DFT results

formula	symmetry	theory	remark	hole eff. mass (directional harmonic avg.) [m₀]
VTaAl2O8	I-4	r²SCAN	doubtful	2.469